* Sc2InAl (space group P4/mmm): r²SCAN, from the Fermi surface average Drude plasma frequency 3.56 eV